{"compound": "orthorhombic Sc₂TaAsO₈", "space_group": "Cmmm", "method": "r2SCAN meta-GGA", "me* [m0]": 0.73}
{"compound": "hexagonal Au₃Ag₂In", "space_group": "P6̄m2", "method": "HSE12s", "calculated band-gap energy [eV]": 0.00}
{"compound": "monoclinic MgSnO₃", "space_group": "P2₁/m", "system": "-1.5% equibiaxial strain in (001)", "method": "r2SCAN meta-GGA", "calculated band-gap energy [eV]": 2.13, "expt.": "MgSnO3 (phase not stated): optical gap 3.38 eV (film, direct allowed, spray-deposited from 1:1 Mg:Sn solution, annealed at 500 C, Tauc plot)"}
{"compound": "tetragonal NaHI₂", "space_group": "I4/mcm", "method": "HSE06+BSE", "589 nm refractive index with excitonic contributions included": 2.342}